Calculated properties

Rb3TlCu2Nb2O2Te6 [P21] | HSEsol | computed least direct gap: 1.94 eV | computed band gap with spin-orbit coupling: 1.83 eV | energy above competing phases: 52 meV/atom